{"formula": "hydroxylated α-cristobalite SiO2(101) (single silanols, 4.9 OH/nm²)", "case": "band of the Si-O stretch of OH bonded to Si (mixed with the bend of OH bonded to Si; motion of the slab's own bonds; the lower in wavenumber of 2 such; 2 modes per cell) at the reacting site after the step O-H* + MoOCl4 → O-MoOCl3* + HCl, 1.6 nm² cell", "xc": "r2SCAN+rVV10", "remark": "such values missed their lab check in r2SCAN+rVV10; the product may have lower forms; less sure, as it couples to atoms that were held", "intensity-weighted harmonic frequency ΣI_iω_i/ΣI_i [cm⁻¹]": 888}
{"formula": "OH-terminated Si(111) (one OH per surface Si atom)", "case": "band of the Mo-O stretch of O bonded to Mo and Si (mixed with the Si-O stretch of O bonded to Mo and Si; bend of OH bonded to Si; one mode per cell) at the reacting site after the step O-H* + MoO2Cl2 → O-MoO2Cl* + HCl, 1.2 nm² cell", "xc": "DFT-PBEsol", "remark": "an idealized termination; the product may have lower forms", "harmonic frequency [cm⁻¹]": 877}
{"formula": "β-Si3N4(0001) with NH2 and NH coverages of 6.0 and 6.0 nm⁻²", "case": "gain peak (mostly the scissor of NH2 bonded to Si) in the infrared difference spectrum (after less before, reacting groups only, field normal to the surface, 20 cm-1 line width) of the step N-H* + Ru(EtCp)(dmpd) → N-Ru(EtCp)* + Hdmpd (dmpd = 2,4-dimethylpentadienyl), 1.5 nm² cell", "xc": "r2SCAN+rVV10", "remark": "such values missed their lab check in r2SCAN+rVV10; the product may have lower forms", "harmonic frequency [cm⁻¹]": 1507}
{"formula": "o-HfO2", "sg": "Pca2_1", "case": "H-H pair (H_i–H_i), charge -2, C1 symmetry, local vibrational mode: the highest of 6", "xc": "RPBE at r2SCAN's lattice", "harmonic mode frequency ω (96-site supercell, Brillouin zone sampled at one point) [cm⁻¹]": 1692}